Simulation summary

[r2SCAN with half a core hole] a-InZnO (In:Zn = 2:1), O atom (neighbours In at 2.13 Å (which has 5 O), In at 2.22 Å (5 O), In at 2.25 Å (5 O), In at 2.31 Å (6 O); 2.76 Å from the defect) at an O vacancy (charge +2; the missing O was bonded to 3 In; nearest metals In at 2.2 Å, In at 2.2 Å, In at 2.8 Å, In at 3.3 Å and In at 3.6 Å), broadened by 1 eV, energy scale aligned to the experimental peak of ZnO (remark: not checked against measurements; a learned potential made the glass; includes a lasting rearrangement of the glass): peak cross-section of the O K-edge absorption (1st of 3 peaks) = 1.57 Mb, peak cross-section of the O K-edge absorption (2nd of 3 peaks) = 0.69 Mb, peak cross-section of the O K-edge absorption (3rd of 3 peaks) = 0.62 Mb
[PBEsol ΔSCF on r2SCAN+rVV10 geometries] OH-terminated m-HfO2(001) (7.6 bridging OH nm⁻²), N atom (in C8H25N4Sn; bonded to 2 C and Sn, and to Hf of the surface) of reacted Sn(NMe2)4 (turned into C8H25N4Sn (with H from the slab, on Hf and O)), at a coverage of 0.95/nm² (remark: not checked against measurements; other products may be lower): core-level N 1s binding-energy shift (relative to N bonded to 2 C and Sn in gaseous Sn(NMe2)4) = -0.13 eV
[r2SCAN-D4/SMD//B3LYP-D4] F⁻-induced Si–Si bond scission in the silicon model cluster SiH(SiH3)2–SiH3 in water, extra explicit waters: 4, etchant: 1 M, mechanism: associative (remark: this method missed its lab check): Gibbs energy barrier at 25 °C (largest rise from the reactants or any minimum reached first) = 116.0 kJ/mol, log10 of the Eyring rate per bond in s⁻¹ (25 °C, 1 mol/L of etchant) = -7.5
[PBEsol] F monomer on Pt(111) (remark: not checked against measurements): adsorption energy from the free atom (negative if bound) = -3.217 eV
[RPBE at r2SCAN's lattice] zinc-blende ZnSe (F-43m), N on Se's site next to a vacancy of Se, charge +1, Cs symmetry, local vibrational mode: the highest of 4, mainly a stretch of Zn-N (remark: the structure may be metastable in r2SCAN): harmonic wavenumber (64-site cell, one k-point) = 598 cm-1
[HSE06 on r2SCAN geometries] a-InZnO (In:Zn = 1:1), O atom (bonded to 4 In; 3.22 Å from the defect) at an O vacancy with one H 3.4 Å away (charge -1; as H on metal; the missing O was bonded to 3 In and 1 Zn; the metals nearest to the vacant site are Zn at 1.6 Å, In at 1.9 Å, In at 1.9 Å, In at 2.8 Å and In at 3.4 Å) (remark: such values missed their lab check; a learned potential made the glass; it may ionize in a larger cell; metals trap two of the electrons, and in HSE06 such forms are almost never as stable as charge +1): quadrupole coupling C_Q of ¹⁷O = 1.01 MHz
[HSE06] bixbyite In2O3 (Ia-3), (Zn_In–Al_In) defect complex, charge 0, spin 1/2, on the In site with 6 O at a mean 2.18 Å and the In site with 6 O at a mean 2.19 Å, about C1 symmetry, nucleus: O with 1 Al at 1.91 Å and 2 In at 2.21 to 2.23 Å, 2.61 Å from the atom with the most spin (remark: a lower, rearranged state exists): principal ¹⁷O hyperfine value (smallest in size) = -0.14 MHz, principal ¹⁷O hyperfine value (middle in size) = -0.24 MHz, principal ¹⁷O hyperfine value (largest in size) = -54.1 MHz, core-polarization part of the isotropic ¹⁷O hyperfine coupling = 15.5 MHz
[LDA] polar orthorhombic (Pca21) ZrO2 with La on 6.25% of the cation sites and Nb on 6.25% of the cation sites, (001) film at -2% biaxial strain, one quasi-random Zr28La2Nb2O64 cell, uniform polarization reversal with the polar and spacer layers swapping roles (remark: the same calculation in r2SCAN+rVV10 missed its lab check; real films switch at far lower fields): intrinsic coercive field from the path's steepest slope (forward) = 7.4 MV/cm, intrinsic coercive field from the path's steepest slope (backward) = 7.9 MV/cm